wurtzite gallium(III) nitride (space group No. 186), Au_Ga center, charge -1, spin 1/2, about C3v symmetry, nucleus: Ga with 4 N at 1.92 to 1.96 Å, 3.21 Å from the atom with the most spin, mean of 3 alike / HSE06 / CQ(⁶⁹Ga) 8.70 MHz / quadrupole asymmetry parameter 0.84 / net unpaired spin inside the atomic Voronoi polyhedron 0.000 electrons / PAW-sphere s spin population of the atom -0.002 electrons / p-projected spin magnetization within the atom's PAW sphere -0.004 electrons / integrated d spin density inside the atomic PAW sphere 0.004 electrons